Simulation summary

ωB97X-D3(BJ) predicts that WO2Cl2 + HCHO → W(HCOO)(OH)Cl2 (addition, gas phase) has a H–C distance in the product (broken bond) of 3.54 Å, a product Mayer bond order for the broken hydrogen–carbon bond of 0.00, an interatomic distance R(H-O) of the newly created bond in the product of 0.97 Å, a MBO of the newly formed H–O bond in the product of 0.94, an interatomic distance R(C-O) of the newly created bond in the product of 1.25 Å and a MBO of the newly formed C–O bond in the product of 1.52.
ωB97M-V//ωB97X-D3(BJ) predicts that the gas-phase dissociation RhCp(PF3)⁺ → Rh(PF3)⁺ + Cp (remark: not checked against measurements) has a dissociation energy D_0 of 3.75 eV.
binary-encounter-Bethe (BEB) theory on Hartree-Fock orbitals with an ωB97M-V threshold predicts that gaseous Co(SiCl3)(CO)2 (name: dicarbonyl(trichlorosilyl)cobalt) (remark: not checked against measurements; its ionization threshold is unsure; Hartree-Fock's electronic state may differ from DFT's; a ground state's spin is unsure) has a total electron ionization cross section at 70 eV of 18.5 Å², a total electron ionization cross section at 100 eV of 18.6 Å², a total electron ionization cross section at 200 eV of 15.6 Å², a total electron ionization cross section at 500 eV of 9.64 Å² and a total electron ionization cross section at 1000 eV of 5.99 Å².
transition-state theory on ωB97M-V//r2SCAN+rVV10 gives the reaction O-H* + HfCl4 → O-HfCl3* + HCl at a full inhibitor layer of acetic acid (bound by AcOH + OH* → C2H3O2* + H2O; 4.1 per nm²), less one molecule per cell, on amorphous MoO3 with 4.1 OH/nm² (model of the native oxide on Mo) (in-plane cell area 1.46 nm², pressure of the gas 10 Pa) (remark: not checked against measurements; a structure isn't fully relaxed; from a constrained structure, not a true saddle; one patch of a glass that a learned potential made; the reference layer relaxed to a lower form; the true top may be higher; with estimated vibrations) an Arrhenius activation energy referenced to the adsorbed state at 250 °C of 0.49 eV, a log10[k(250 °C)/s⁻¹] for the adsorbed precursor state reacting of 8.4 and a log10 of the reactive sticking coefficient at 250 °C of 0.0.